Computed values

Q: What does vdW-DF-C09 give for MoSSe [P-6m2, no. 187] (under biaxial strain of +1% in the (0001) plane)?
A: The average electron effective mass is 0.61 mₑ.

Q: What does r²SCAN give for LaScNb2O8 [C2, no. 5]?
A: The average electron effective mass is 1.44 mₑ.